We ran r2SCAN+U on CrNbF<sub>6</sub> (I4/m, #87) and found that its mass density is 3.29 g/cm³ and its formation energy with respect to competing phases is 36 meV atom⁻¹.
When LaPd3Pb2 (P6/mmm) is calculated with r2SCAN, the mass density is 10.70 g/cm³, the cohesive energy is 4.06 eV/atom and the electronic density of states at the Fermi level N(E<sub>F</sub>) is 0.85 per eV per atom.
When GdIrSn (P-62m, #189) is calculated with r2SCAN, the mass density is 12.09 g/cm³, the cohesive energy is 5.67 eV/atom and the electronic density of states at the Fermi level N(E<sub>F</sub>) is 0.54 per eV per atom.
We ran r2SCAN on K<sub>3</sub>Fe<sub>2</sub>O<sub>8</sub> (R-3m, #166) and found that its mass density is 2.98 g/cm³, its formation energy with respect to competing phases is 59 meV atom⁻¹, its cohesive energy is 4.03 eV/atom and its electronic density of states at the Fermi level N(E<sub>F</sub>) is 0.57 per eV per atom.
When TiCCl<sub>4</sub>F<sub>4</sub> (P-1, #2) is calculated with r2SCAN+rVV10, the mass density is 2.47 g/cm³ and the formation energy with respect to competing phases is 43 meV atom⁻¹.
When Ca<sub>2</sub>ThTe<sub>4</sub> (C2/m, #12) is calculated with r2SCAN+rVV10, the mass density is 5.39 g/cm³ and the cohesive energy is 4.59 eV/atom.
We ran r2SCAN on La<sub>2</sub>NiZnPb<sub>2</sub> (P3m1, #156) and found that its mass density is 8.83 g/cm³, its formation energy with respect to competing phases is 58 meV atom⁻¹, its cohesive energy is 3.83 eV/atom and its electronic density of states at the Fermi level N(E<sub>F</sub>) is 0.08 per eV per atom.
We ran r2SCAN+rVV10 on Cs2MgFe(CN)6 (Fm-3m) and found that its mass density is 3.02 g/cm³, its formation energy with respect to competing phases is -13 meV atom⁻¹ and its cohesive energy is 5.64 eV/atom.
We ran r2SCAN on FeCoPt (I4mm, #107) and found that its mass density is 13.27 g/cm³, its formation energy with respect to competing phases is 64 meV atom⁻¹, its cohesive energy is 5.23 eV/atom and its electronic density of states at the Fermi level N(E<sub>F</sub>) is 0.54 per eV per atom.
When KMnCl3 (Pnma) is calculated with r2SCAN+rVV10, the mass density is 2.81 g/cm³, the formation energy with respect to competing phases is -23 meV atom⁻¹ and the cohesive energy is 3.63 eV/atom. In the lab, KMnCl3 (tetragonal perovskite) shows a density of 2.67 g/cm³ (flotation in toluene).
When Zr2PbB2 (P-6m2) is calculated with r2SCAN, the mass density is 8.78 g/cm³, the formation energy with respect to competing phases is 15 meV atom⁻¹, the cohesive energy is 6.09 eV/atom and the electronic density of states at the Fermi level N(E<sub>F</sub>) is 0.22 per eV per atom.
When AgAuCl<sub>4</sub> (P4/mbm, #127) is calculated with rev-vdW-DF2, the mass density is 5.16 g/cm³.
When Bi1 Cs1 Nb2 O7 (#38) is calculated with r2SCAN, the mass density is 6.04 g/cm³, the formation energy with respect to competing phases is 20 meV atom⁻¹ and the cohesive energy is 5.71 eV/atom.
When LiSiBO4 (I-4) is calculated with r2SCAN, the mass density is 2.78 g/cm³ and the cohesive energy is 6.11 eV/atom.
We ran PBE on Li<sub>4</sub>OsO<sub>6</sub> (C2/m, #12) and found that its mass density is 4.83 g/cm³, its formation energy with respect to competing phases is 9 meV atom⁻¹ and its cohesive energy is 4.64 eV/atom.
When LiNiO<sub>2</sub> (C2/c, #15) is calculated with r2SCAN+U, the mass density is 4.86 g/cm³ and the formation energy with respect to competing phases is 16 meV atom⁻¹. In experiments on LiNiO2 (layered, R-3m), the density is 4.8 g/cm³ (theoretical (crystallographic) density).